First-principles data

Compound & Method & Remark & Result \\
\hline
amorphous Ti2Y2O7 in contact with gallium nitride & r2SCAN meta-GGA & a learned potential made the glass & dielectric film density 4.333 g cm⁻³; optical dielectric constant of the insulator 4.188 \\
dihafnium sulfide (0001)/lithium phosphate (100) & r2SCAN+rVV10 & this method failed a lab check: work of separation & work of interfacial separation 0.88 J/m² \\